First-principles data

compound & space group & functional & result \\
\hline
Sr$_{2}$MgPtO$_{6}$ & R-3, rhombohedral & r²SCAN & averaged Sr self-IFC 84 N/m; averaged Mg self-IFC 159 N/m; averaged Pt self-IFC 790 N/m; averaged O self-IFC 182 N/m \\
Ba$_{2}$VN$_{3}$ & Cmce, orthorhombic & r²SCAN & averaged Ba self-IFC 90 N/m; averaged V self-IFC 596 N/m; averaged N self-IFC 196 N/m \\
Mg$_{3}$RuO$_{6}$ & R-3, rhombohedral & r²SCAN & averaged Mg self-IFC 137 N/m; averaged Ru self-IFC 613 N/m; averaged O self-IFC 199 N/m \\
Pb$_{3}$AlF$_{9}$·H$_{2}$O & P-1, triclinic & r²SCAN & averaged Pb self-IFC 97 N/m; averaged Al self-IFC 375 N/m; averaged O self-IFC 553 N/m; averaged H self-IFC 265 N/m; averaged F self-IFC 96 N/m \\
rhombohedral KZn₂BO₃Br₂ & R32 & r²SCAN & averaged K self-IFC 27 N/m; averaged Zn self-IFC 178 N/m; averaged B self-IFC 632 N/m; averaged O self-IFC 354 N/m; averaged Br self-IFC 52 N/m \\
NaC$_{4}$N$_{3}$ & P-1, triclinic & r²SCAN & averaged Na self-IFC 45 N/m; averaged C self-IFC 834 N/m; averaged N self-IFC 629 N/m \\
Ca$_{4}$Ag$_{3}$F$_{12}$ & Im-3, cubic & r²SCAN & averaged Ag self-IFC 102 N/m; averaged Ca self-IFC 148 N/m; averaged F self-IFC 72 N/m \\
VSbSe$_{3}$ & Pnma, orthorhombic & r²SCAN+rVV10 & averaged V self-IFC 159 N/m; averaged Sb self-IFC 113 N/m; averaged Se self-IFC 115 N/m \\
CaAl$_{2}$O$_{4}$ & P2$_{1}$/m, monoclinic & r²SCAN & averaged Ca self-IFC 153 N/m; averaged Al self-IFC 348 N/m; averaged O self-IFC 257 N/m \\
La$_{3}$Au$_{3}$Sb$_{4}$ & I-43d, cubic & r²SCAN+rVV10 & averaged La self-IFC 102 N/m; averaged Au self-IFC 87 N/m; averaged Sb self-IFC 101 N/m \\
AlCrMoO$_{6}$ & P4$_{2}$nm, tetragonal & r²SCAN+U & averaged Al self-IFC 276 N/m; averaged Cr self-IFC 344 N/m; averaged Mo self-IFC 537 N/m; averaged O self-IFC 251 N/m \\
ZrRu$_{3}$C & Pm-3m, cubic & r²SCAN & averaged Zr self-IFC 147 N/m; averaged Ru self-IFC 222 N/m; averaged C self-IFC 259 N/m \\
Cu$_{2}$MgIn$_{2}$S$_{5}$ & Cm, monoclinic & r²SCAN & averaged Cu self-IFC 53 N/m; averaged Mg self-IFC 113 N/m; averaged In self-IFC 155 N/m; averaged S self-IFC 139 N/m \\
IrSbP & P21/c & r²SCAN & averaged Ir self-IFC 313 N/m; averaged Sb self-IFC 215 N/m; averaged P self-IFC 241 N/m \\
Ca5GeBr12 & C2/m & r²SCAN+rVV10 & averaged Ca self-IFC 85 N/m; averaged Ge self-IFC 61 N/m; averaged Br self-IFC 53 N/m \\
MnTa2S6 & C2/m & r²SCAN+rVV10 & averaged Mn self-IFC 184 N/m; averaged Ta self-IFC 280 N/m; averaged S self-IFC 165 N/m \\